Computed values

Formula, Space group, System, Method, Remark, Magnetic moment per atom [μB/atom]
Ni4Zn, R-3m, "(10-11) surface, 4.3 Å film", PBEsol+SOC, -, 0.39
(001) CrIr4 surface, #87, 3.8 Å thick layer, LDA+SOC, doubtful, 0.47